DFT results

Q: What does DFT (PBE) give for a (010) slab of ordered PtGe0.5Si0.5 (space group Pmc21, #26) (d_slab = 6.1 Å)?
A: The WF is 4.72 eV.

Task: estimate the DFT (PBE) result for a (100) slab of Ni5Pt (space group Cmmm, #65) (d_slab = 3.6 Å).
Answer: WF 5.14 eV

Task: estimate the r2SCAN meta-GGA result for the (110) surface of HfPtSi (space group Pnma) (5.0 Å film).
Answer: WF 4.39 eV

Task: estimate the PBEsol+SOC result for a (11-20) slab of AgPt (space group P-6m2, #187) (d_slab = 5.6 Å).
Answer: WF 4.71 eV

Task: estimate the r2SCAN meta-GGA result for the (010) surface of NaY2ScS4 (space group C2/m) (9.7 Å film).
Answer: WF 2.46 eV

Q: What does r2SCAN meta-GGA give for a (10-10) slab of zirconium(III) nitride (space group P63/mmc, #194) (d_slab = 11.0 Å)?
A: The WF is 3.60 eV.
As measured, ZrN (Fm-3m) has a work function of 3.9 eV.

Task: estimate the DFT (PBEsol) result for a (10-10) slab of VZr2N3 (space group P-3m1, #164) (d_slab = 8.1 Å) (remark: doubtful).
Answer: WF 3.39 eV

Q: What does DFT-LDA give for a (001) slab of orthorhombic NiTiSi (space group Pnma, #62) (d_slab = 3.5 Å)?
A: The WF is 3.82 eV.

Task: estimate the DFT (PBE) result for a (11-20) slab of MoTaCN (space group P3m1, #156) (d_slab = 8.8 Å).
Answer: WF 3.93 eV

Task: estimate the DFT-LDA result for the As(Se) defect in a sheet of iron monoselenide (12.5% As-doped) (remark: doubtful).
Answer: WF 4.43 eV

Q: What does vdW-DF-cx give for a (001) slab of B19 IrMo (space group Pmma, #51) (d_slab = 19.2 Å)?
A: The WF is 4.81 eV.

Q: What does DFT (PBE) give for a (10-10) slab of YLu (space group R-3m, #166) (d_slab = 4.0 Å)?
A: The WF is 2.96 eV.